* Cu3Pt(010) surface [C2/m, no. 12], slab thickness = 8.1 Å: DFT (PBEsol) avg. NN distance rNN 2.500 Å, film thickness (nucleus to nucleus) 6.644 Å, shortest interatomic contact 2.469 Å
* MoRu [P-6m2], (11-20) surface, 5.5 Å film: r2SCAN+SOC density of electronic states g(E) within roughly 0.2 eV on either side of the Fermi level 1.042 states/eV per atom